Calculated properties

| Formula | System | Functional | Remark | Result |
|---|---|---|---|---|
| first intermediate in the aqueous cleavage of the Si-O bond of Si(OSiH3)3-OH (a cluster model of SiO2) by F⁻ with NH4⁺ | 3 further explicit waters, etchant at 1 mol/L, its parts already together, associative path; at this point: adduct | B3LYP-D4/C-PCM | - | Si–O_LG distance (LG: leaving group) 1.684 Å; Si-F bond length (entering group) 1.756 Å; ∠(new bond, bond to LG) 87 deg |
| second intermediate in the aqueous cleavage of the Si-O bond of SiF3-OSiH3 (a cluster model of SiO2) by water | 3 further explicit waters, in pure water, associative path; at this point: adduct | B3LYP-D4/C-PCM | - | Si–O_LG distance (LG: leaving group) 1.674 Å |
| the intermediate in the aqueous cleavage of the Si-O bond of Si(OSiH3)F2-OSiH3 (a cluster model of SiO2) by HF with acetic acid | 3 further explicit waters, etchant at 1 mol/L, its parts already together, associative path; at this point: adduct | B3LYP-D4/C-PCM | - | Si–O_LG distance (LG: leaving group) 1.665 Å |
| second intermediate in the aqueous cleavage of the Si-O bond of SiF2-O in the ring SiF2O(SiH2O) (a cluster model of strained SiO2) by water | 3 further explicit waters, in pure water, associative path; at this point: adduct | B3LYP-D4/C-PCM | - | Si–O_LG distance (LG: leaving group) 1.700 Å |
| second transition state in the aqueous cleavage of the Si-O bond of Si(CH3)(OH)2-OSi(OH)3 (a cluster model of a low-k organosilicate) by OH⁻ | 3 further explicit waters, etchant at 1 mol/L, associative path; at this point: Si-O breaks | B3LYP-D4/C-PCM | - | Si–O_LG distance (LG: leaving group) 2.255 Å; magnitude of the imaginary frequency ν‡ 135 1/cm |
| gaseous Si(O)H2⁺ | doublet, cation of: dihydridooxosilicon | ωB97X-D3(BJ) | the ion is at best metastable | d(Si–O) 1.610 Å; silicon–hydrogen distance (centre to ligand) 1.469 Å; H–Si–H angle 130 deg; angle between the Si–H and Si–O bonds 115 deg |
| fourth transition state in the aqueous cleavage of the Si-O bond of SiF3-OB(OH)3⁻ (a cluster model of borosilicate glass) by F⁻ | 3 further explicit waters, etchant at 1 mol/L, associative path; at this point: Si-O breaks | B3LYP-D4/C-PCM | continuum solvation is poor at so high a charge | Si–O_LG distance (LG: leaving group) 2.796 Å; magnitude of the imaginary frequency ν‡ 65 1/cm |
| first transition state in the aqueous cleavage of the Si-O bond of Si(OH)3-OH by HF | 1 further explicit water, etchant at 1 mol/L, associative path; at this point: Si-F forms and 2 H transfers | B3LYP-D4/C-PCM | - | Si–O_LG distance (LG: leaving group) 1.684 Å; magnitude of the imaginary frequency ν‡ 192 1/cm; forming Si–F bond distance 2.022 Å; angle between the forming bond and the leaving-group bond 83 deg |